First-principles data

## monoclinic hafnium dioxide (#14), substitutional iridium on the hafnium site, total magnetic moment 1 μB for q = 0 and 0 μB for q = -1
r2SCAN results
mass-weighted atomic displacement between the relaxed 0 and -1 charge states: 1.98 amu^½ Å
largest atomic displacement between the 0 and -1 charge states: 0.14 Å

## beta-trisilicon tetranitride, substitutional vanadium on the silicon site, total magnetic moment 0 μB for q = +1 and 1 μB for q = 0
DD-r²SCAN results
mass-weighted atomic displacement between the relaxed +1 and 0 charge states: 0.78 amu^½ Å
largest atomic displacement between the +1 and 0 charge states: 0.07 Å

## wurtzite GaN (P63mc), interstitial Ti, net spin 0 μB at charge +4 and 1 μB at charge +3
r2SCAN results
mass-weighted atomic displacement between the relaxed +4 and +3 charge states: 2.00 amu^½ Å
largest atomic displacement between the +4 and +3 charge states: 0.18 Å

## quartz (silicon dioxide) (#154), substitutional palladium on the silicon site, total magnetic moment 1 μB for q = +1 and 2 μB for q = 0
r2SCAN results
remark: the spin is unsure; a lower state was found
mass-weighted atomic displacement between the relaxed +1 and 0 charge states: 3.26 amu^½ Å
largest atomic displacement between the +1 and 0 charge states: 0.29 Å

## 4H-carborundum (#186), substitutional magnesium on the silicon site, at a cubic (k) Si lattice site, total spin moment 2 μB in the 0 charge state and 1 μB in the -1 charge state
HSE06 results
mass-weighted atomic displacement between the relaxed 0 and -1 charge states: 0.71 amu^½ Å
largest atomic displacement between the 0 and -1 charge states: 0.06 Å

## elemental silicon, pair made of a substitutional gold atom and a substitutional carbon atom, total magnetic moment 0 μB for q = +1 and 1 μB for q = 0
HSE06 results
mass-weighted atomic displacement between the relaxed +1 and 0 charge states: 1.46 amu^½ Å
largest atomic displacement between the +1 and 0 charge states: 0.09 Å

## Si2N2O (Cmc21), vacancy of Si, net spin 1 μB at charge -1 and 0 μB at charge -2, in a metastable form at charge -1
HISS results
remark: one charge is never the lowest (negative U)
mass-weighted atomic displacement between the relaxed -1 and -2 charge states: 1.44 amu^½ Å
largest atomic displacement between the -1 and -2 charge states: 0.13 Å

## monoclinic indium gallium zinc oxide (#10), substitutional sulfur on the oxygen site, cation-ordered model, O sublattice site surrounded by 2 Ga + 2 Zn at 1.99 Å on average, spin moment 1 μB at charge +3 and 0 μB at charge +2, higher-energy local minimum at charge +3
HISS results
remark: one charge is never the lowest (negative U); an unsure charge correction
mass-weighted atomic displacement between the relaxed +3 and +2 charge states: 4.73 amu^½ Å
largest atomic displacement between the +3 and +2 charge states: 0.37 Å

## monoclinic zirconium oxide (#14), substitutional cobalt on the zirconium site, total magnetic moment 4 μB for q = -1 and 3 μB for q = -2
r2SCAN results
mass-weighted atomic displacement between the relaxed -1 and -2 charge states: 1.66 amu^½ Å
largest atomic displacement between the -1 and -2 charge states: 0.14 Å

## interstitial H near the interface of SiO2 on Si(110), 0.0 Å into the Si from interface 2, bonded to 1 O at charge +1, bonded to 1 Si at charge -1
HSE06 results
remark: one site in one model; its depth differs with its charge; this method missed its lab check; includes rebonding
ΔQ between the relaxed geometries of charge states +1 and -1: 5.6 amu^½ Å